{"compound": "MgScIr2Ga2", "system": "(11-20) film, about 9 Å thick, with Al for the outermost Ga", "method": "r2SCAN", "work function [eV]": 4.48}
{"compound": "PbFCl-type bismuth oxide bromide", "system": "atomically thin sheet, 2 layers", "method": "HSE06+D3", "calculated smallest direct gap [eV]": 3.759, "observed": "bulk BiOBr (P4/nmm): smallest direct gap = 3.0 eV (293 K, optical absorption)"}
{"compound": "Pt3Cu5", "space_group": "Cmmm, No. 65", "system": "neutral Cu antisite on the Pt site (next to 8 Cu and 4 Pt), 32-atom cell", "method": "HISS", "density of states within about 0.4 eV of the Fermi level [states/eV per atom]": 0.296}
{"compound": "RhCo4Ga5", "space_group": "P4/mmm", "system": "(110) surface, 4.1 Å film", "method": "PBEsol+SOC", "calculated band gap [eV]": 0.00}
{"compound": "GaAl2As3", "space_group": "Pmn2_1, No. 31", "method": "r2SCAN", "volume [Å³/atom]": 22.8}
{"compound": "Ba4Cu3O6Se", "space_group": "Im-3m, No. 229", "system": "neutral Ar interstitial defect, 28-atom cell", "method": "PBEsol", "density of states within about 0.4 eV of the Fermi level [states/eV per atom]": 0.188}
{"compound": "NbVFe2 (110) surface", "space_group": "P4/mmm, No. 123", "system": "3.9 Å film", "method": "PBEsol", "remark": "doubtful", "net moment [μB/atom]": 0.27}
{"compound": "In2Ga5Sb7", "space_group": "I-4m2, No. 119", "system": "Cd on the Ga site (site 1 of 3), 1 in 10", "method": "LDA", "remark": "doubtful: it includes the strain energy of another functional's geometry", "substitution energy [eV]": 0.71}
{"compound": "V4Pt5Au", "space_group": "P4/mmm", "method": "PET-OMAD-S (machine-learned potential)", "lowest optical phonon at the zone centre (negative if imaginary) [cm⁻¹]": 38.84}
{"compound": "NaCoF3 (100) surface", "space_group": "Pnma, No. 62", "system": "11.2 Å film", "method": "PET-OMat-S (machine-learned potential)", "remark": "not the ground state", "surface energy [J/m2]": 0.54}
{"compound": "In5AlAs6", "space_group": "Pm, No. 6", "system": "Sn on the In site (site 5 of 5), 1 in 10", "method": "SCAN+rVV10", "remark": "doubtful: it includes the strain energy of another functional's geometry", "substitution energy [eV]": 1.06}
{"compound": "Sc2Sn5Ge", "space_group": "Amm2", "method": "MVS", "calculated band gap [eV]": 0.00}
{"compound": "In4Bi2SeS7", "space_group": "Cm, No. 8", "method": "r2SCAN", "mean distance from S to its 4 nearest neighbours [Å]": 2.726, "mean distance from Se to its 4 nearest neighbours [Å]": 2.803}
{"compound": "RuInO4", "space_group": "P2/c", "method": "PBEsol", "remark": "not the ground state", "density of states within about 0.4 eV of the Fermi level [states/eV per atom]": 0.585, "spin polarisation near the Fermi level [%]": 7.86, "largest spin moment on one atom [μB]": 0.955}
{"compound": "Mg2GaGe (010) surface", "space_group": "P2_1/m, No. 11", "system": "4.0 Å film", "method": "r2SCAN", "surface energy [J/m2]": 0.70}
{"compound": "SnSiGe4C2", "space_group": "Pm", "method": "HSE06", "remark": "doubtful", "density of states within about 0.4 eV of the Fermi level [states/eV per atom]": 0.215}
{"compound": "Y2Sc6O", "space_group": "Fm-3m, No. 225", "system": "F on the O site, 1 in 4", "method": "LDA", "density of states within about 0.4 eV of the Fermi level [states/eV per atom]": 1.464}
{"compound": "Co3Tl2O8", "space_group": "C2/m, No. 12", "method": "HSE06", "energy of formation [eV/atom]": -0.94}
{"compound": "NiCuSn2", "space_group": "P-3m1", "system": "Pb substituting for Sn, 1 in 18", "method": "r2SCAN+SOC", "remark": "doubtful: it includes the strain energy of another functional's geometry", "substitution energy [eV]": 0.54}
{"compound": "FrAsH (010) surface", "space_group": "C2/m, No. 12", "system": "5.7 Å film", "method": "PET-MAD-S 1.6 (machine-learned potential)", "surface energy [J/m2]": 0.27}
{"compound": "Hf2CrSi2", "space_group": "P4/mbm", "system": "(100) surface, 16.0 Å film", "method": "LDA", "density of states within about 0.2 eV of the Fermi level [states/eV per atom]": 0.584, "spin polarisation near the Fermi level [%]": -17.07, "largest spin moment on one atom [μB]": 2.198}
{"compound": "BaO3", "space_group": "Aea2", "method": "RS-DDH", "calculated widest gap near the Fermi level [eV]": 5.879, "calculated gap between filled and empty levels [eV]": 5.879}
{"compound": "Fe5Sn (100) surface", "space_group": "C2/m, No. 12", "system": "14.3 Å film", "method": "HSE06", "work function [eV]": 3.72}
{"compound": "SnTaVS6", "space_group": "Cm", "system": "sheet, 1 layer", "method": "rev-vdW-DF2", "cleavage energy [J/m2]": 0.37}
{"compound": "Ti2WGe2", "space_group": "P4/mbm, No. 127", "method": "PBEsol", "remark": "without LO-TO splitting", "top optical phonon [cm-1]": 346}
{"compound": "CaScAu4 (101) surface", "space_group": "P4/mmm, No. 123", "system": "13.3 Å film", "method": "TM", "density of states within about 0.2 eV of the Fermi level [states/eV per atom]": 0.510}
{"compound": "Hf4NiAl", "space_group": "I422", "system": "neutral Hf-on-Ni antisite, 24-atom cell", "method": "LAK", "density of states within about 0.4 eV of the Fermi level [states/eV per atom]": 0.891}
{"compound": "Y3GaSe2", "space_group": "Immm, No. 71", "method": "r2SCAN", "volume [Å³/atom]": 24.7}
{"compound": "HfIrRhSn", "space_group": "I-4m2", "method": "PBEsol", "elastic constant C44 [GPa]": 78.20, "Poisson's ratio (Hill average)": 0.337}
{"compound": "K2HOBr (010) surface", "space_group": "P2_1/m, No. 11", "system": "8.4 Å film", "method": "PBEsol", "electron affinity [eV]": 1.50}
{"compound": "TaNiSi", "space_group": "Pnma", "system": "(100) surface, 12.3 Å film", "method": "HSE06", "remark": "doubtful: it includes the strain energy of another functional's geometry", "surface energy [J/m2]": 3.25}
{"compound": "Y4PdCu2Zn (11-20) surface", "space_group": "R-3m, No. 166", "system": "12.2 Å film", "method": "r2SCAN", "mean distance to the nearest neighbour [Å]": 2.891, "distance between the film's outermost nuclei [Å]": 9.974, "shortest distance between two atoms [Å]": 2.782}